3R-moly disulfide, Pb-on-Mo substitution
functional: DD-RSH-CAM
d_min(Pb–S), q = 0: 2.60 Å
off-center displacement of Pb (charge state 0): 0.05 Å
d_min(Pb–S), q = -1: 2.60 Å
off-center displacement of Pb (charge state -1): 0.05 Å
d_min(Pb–S), q = -2: 2.60 Å
off-center displacement of Pb (charge state -2): 0.02 Å